DFT results

When MgBeSi$_2$C$_3$ (space group P6$_3$/mmc) is calculated with r²SCAN, the net magnetic moment μ is 0.00 μB per atom.
When Cu$_2$Si$_2$O$_5$ (space group P2/c) is calculated with HSE, the net magnetic moment μ is 0.00 μB per atom.
When AgTa$_2$Se$_4$ (space group Pmm2) is calculated with r²SCAN, the net magnetic moment μ is 0.00 μB per atom.
We ran r2SCAN+rVV10 on Cs$_2$PtSe$_2$ (space group Immm) and found that its net magnetic moment μ is 0.00 μB per atom.
We ran r2SCAN+rVV10 on Bi$_2$Cd$_3$OF$_{10}$ (space group P1) and found that its net magnetic moment μ is 0.00 μB per atom.
When TlDyS$_2$ (space group R$\bar{3}$m) is calculated with HSE (remark: 4f moments left out), the net magnetic moment μ is 0.00 μB per atom.
We ran r²SCAN on BaSiSe$_2$S (space group Pnma) and found that its net magnetic moment μ is 0.00 μB per atom.
We ran r²SCAN on Pd$_{13}$Si$_2$ (space group P$\bar{1}$) and found that its net magnetic moment μ is 0.00 μB per atom.
We ran r2SCANh on Ca$_{23}$TiW$_7$PoO$_{48}$ (space group P$\bar{1}$) and found that its net magnetic moment μ is 0.00 μB per atom.
When tin monosulfide (space group P6$_3$mc) is calculated with r2SCAN+rVV10, the net magnetic moment μ is 0.00 μB per atom.
When ZnFe7Si4O16 (space group Cm) is calculated with r2SCAN+U, the net magnetic moment μ is 0.14 μB per atom.
When CoCuAl$_2$ (space group P4/mmm) is calculated with r²SCAN, the net magnetic moment μ is 0.00 μB per atom.
When LaYCu$_2$O$_2$Se$_2$ (space group P4mm) is calculated with r²SCAN, the net magnetic moment μ is 0.00 μB per atom.
We ran r2SCAN+rVV10 on RhPd$_4$Ga$_2$Ge (space group Pbam) and found that its net magnetic moment μ is 0.00 μB per atom.
When RhSn11Ge3SbO32 (space group Fmm2) is calculated with r²SCAN, the net magnetic moment μ is 0.00 μB per atom.
When K$_3$Si$_2$C$_{12}$ (space group P$\bar{3}$m1) is calculated with r²SCAN, the net magnetic moment μ is 0.00 μB per atom.
We ran r²SCAN on Hf2PtN (space group Cmcm) and found that its net magnetic moment μ is 0.00 μB per atom.
We ran r²SCAN on gamma-Nb$_4$N$_3$ (space group I4/mmm) and found that its net magnetic moment μ is 0.00 μB per atom.
When Cu$_3$Ag (space group P4/nmm) is calculated with r²SCAN, the net magnetic moment μ is 0.00 μB per atom.
We ran r²SCAN on Ni$_2$Pt (space group P2/m) and found that its net magnetic moment μ is 0.70 μB per atom.
We ran r2SCAN+rVV10 on Cs$_2$AgTaTeS$_3$ (space group Cc) and found that its net magnetic moment μ is 0.00 μB per atom.
We ran r²SCAN on W$_7$Ge (space group P4/nmm) and found that its net magnetic moment μ is 0.00 μB per atom.
We ran r2SCAN+rVV10 on Cs$_6$SiTeF$_8$ (space group Fm$\bar{3}$m) and found that its net magnetic moment μ is 0.00 μB per atom.
We ran r²SCAN on SrNi$_2$Al$_3$ (space group Cmcm) and found that its net magnetic moment μ is 0.00 μB per atom.
When Hf$_2$N$_3$H$_2$ (space group R$\bar{3}$m) is calculated with r2SCAN+D4, the net magnetic moment μ is 0.00 μB per atom.
When Fr$_5$SbTe$_4$ (space group Cm) is calculated with r2SCAN+D4, the net magnetic moment μ is 0.00 μB per atom.
When Sc$_3$GeN$_3$ (space group P2$_1$/m) is calculated with r²SCAN, the net magnetic moment μ is 0.00 μB per atom.
When Lu4Ni3Si2PI (space group P-6m2) is calculated with r²SCAN, the net magnetic moment μ is 0.00 μB per atom.
We ran r²SCAN on Pt11Ge6 (space group P-4m2) and found that its net magnetic moment μ is 0.00 μB per atom.
When Mg$_8$AlTe$_6$Se$_3$ (space group P1) is calculated with HSEsol, the net magnetic moment μ is 0.00 μB per atom.
When zinc orthotitanate (space group Pnma) is calculated with HSE, the net magnetic moment μ is 0.00 μB per atom.
We ran r²SCAN on Mg$_4$TiMo$_3$O$_{12}$ (space group Cm) and found that its net magnetic moment μ is 0.00 μB per atom.